Se-doped AlAs (F-43m, 6.25% of As sites substituted, 1.4×10²¹ cm⁻³), periodically repeated neutral dopants, lattice constants fixed at the undoped r2SCAN values, no SOC / TASK on r2SCAN geometries (remark: not checked against measurements) / shift with doping of the lowest-lying state of the split conduction band minimum (CBM) -0.296 eV / lowest-sublevel spectral weight of the split conduction band minimum (CBM) 33 % / energy shift on doping of the second-lowest component of the split conduction band minimum -0.053 eV / unfolding weight of the second CBM sublevel in order of increasing energy 67 %
MgZnO2(Pmc21):Hf_Zn 6.25%, 1.3×10²¹ cm⁻³, neutral dopants arranged periodically in an ordered alloy, fixed undoped r2SCAN cell, without spin-orbit interaction / TASK on r2SCAN geometries (remark: not checked against measurements; the conduction band edge is ill-defined) / shift with doping of the lowest-lying state of the split conduction band minimum (CBM) -0.837 eV / lowest-sublevel spectral weight of the split conduction band minimum (CBM) 48 % / energy shift on doping of the second-lowest component of the split conduction band minimum 0.719 eV / unfolding weight of the second CBM sublevel in order of increasing energy 47 %
AlN (P63mc) with C on 1.39% of the Al sites (6.7×10²⁰ cm⁻³), periodic array of neutral dopants, at the undoped r2SCAN lattice, site symmetry m, no spin-orbit coupling / TASK on r2SCAN geometries (remark: not checked against measurements; another form is close in energy, and other methods may prefer it) / dopant-induced energy shift of the lowest level arising from conduction-band-edge splitting in the majority-spin channel -0.231 eV / majority-spin spectral weight of the lowest CBM sublevel 66 % / doping-induced shift of the second-lowest majority-spin CBM sublevel 0.337 eV / w_2 of the split conduction band minimum (majority spin) 30 %
ZnTe (space group F-43m) doped with 2.8×10²⁰ cm⁻³ N occupying 1.56% of the Te sublattice, ordered doping with neutral centers, lattice parameters constrained to undoped r2SCAN+rVV10 values, excluding spin-orbit coupling / TASK on r2SCAN geometries (remark: not checked against measurements; the conduction band edge is ill-defined) / shift with doping of the lowest-lying state of the split conduction band minimum (CBM) -0.425 eV / lowest-sublevel spectral weight of the split conduction band minimum (CBM) 42 % / energy shift on doping of the second-lowest component of the split conduction band minimum 0.148 eV / unfolding weight of the second CBM sublevel in order of increasing energy 51 %
GaSb (space group F-43m) doped with 5.5×10²⁰ cm⁻³ Bi occupying 3.12% of the Sb sublattice, ordered doping with neutral centers, lattice parameters constrained to undoped r2SCAN+rVV10 values, excluding spin-orbit coupling / LAK on r2SCAN geometries (remark: not checked against measurements) / shift with doping of the lowest-lying state of the split conduction band minimum (CBM) -0.048 eV / lowest-sublevel spectral weight of the split conduction band minimum (CBM) 87 % / energy shift on doping of the second-lowest component of the split conduction band minimum 0.073 eV / unfolding weight of the second CBM sublevel in order of increasing energy 12 %
Ti-doped 2H-WSe2 (P63/mmc) with 4.17% of W sites substituted (6.7×10²⁰ cm⁻³), layered bulk, neutral dopants in a periodic supercell, undoped r2SCAN+rVV10 lattice parameters, without SOC / TASK on r2SCAN+rVV10 geometries (remark: not checked against measurements; its carriers are neither clearly free nor bound) / doping-induced energy shift of the lowest sublevel of the split minority-spin conduction band minimum 0.018 eV / spectral weight w of the lowest-lying sublevel of the minority-spin conduction-band edge 39 % / ΔE_CBM (doped − undoped, 2nd-lowest sublevel, minority spin) 0.101 eV / CBM spectral weight in the second lowest of its split levels (minority spin) 56 %
chlorine-doped γ-InSe, R3m, with Cl substituting for 6.25% of the Se atoms (1.1×10²¹ /cm³), bulk layered crystal, charge-neutral dopants in a periodic supercell, site adjacent to 3 In (upper half of its layer in z), lattice of the undoped host from r2SCAN+rVV10, spin-orbit omitted / LAK on r2SCAN+rVV10 geometries (remark: not checked against measurements; the conduction band edge is ill-defined) / dopant-induced energy shift of the lowest level arising from conduction-band-edge splitting in the majority-spin channel -0.511 eV / majority-spin spectral weight of the lowest CBM sublevel 31 % / doping-induced shift of the second-lowest majority-spin CBM sublevel 0.037 eV / w_2 of the split conduction band minimum (majority spin) 65 %
MgZnO2(Pmc21):W_Zn 6.25%, 1.3×10²¹ cm⁻³, ordered alloy, periodic array of neutral dopants, at the undoped r2SCAN lattice, site symmetry 1, no spin-orbit coupling / DFT-r2SCAN (remark: not checked against measurements; another form is close in energy, and other methods may prefer it; the conduction band edge is ill-defined) / doping-induced energy shift of the lowest sublevel of the split minority-spin conduction band minimum -0.800 eV / spectral weight w of the lowest-lying sublevel of the minority-spin conduction-band edge 45 % / ΔE_CBM (doped − undoped, 2nd-lowest sublevel, minority spin) 0.549 eV / CBM spectral weight in the second lowest of its split levels (minority spin) 48 %
Zn2SnO4 (P4122) with W on 3.12% of the Zn sites (7.7×10²⁰ cm⁻³), periodic array of neutral dopants, site beside 6 O, at the undoped r2SCAN lattice, site symmetry 2, no spin-orbit coupling / DFT-r2SCAN (remark: not checked against measurements) / dopant-induced energy shift of the lowest level arising from conduction-band-edge splitting in the majority-spin channel -0.063 eV / majority-spin spectral weight of the lowest CBM sublevel 92 % / doping-induced shift of the second-lowest majority-spin CBM sublevel 0.295 eV / w_2 of the split conduction band minimum (majority spin) 7 %